Compound & Symmetry & System & Method & Remark & Ionisation energy [eV] \\
\hline
rhombohedral BiSbTe3 & R3m, #160 & free-standing 2D crystal, layer number N = 1 & HSE06@PBE & doubtful & 5.29 \\